formula & symmetry & case & theory & remark & average electron speed at the Fermi level [10⁵ m/s] \\
\hline
L10 AuCu & P4/mmm & -0.8% uniaxial strain along [110] & TPSS & doubtful & 9.403 \\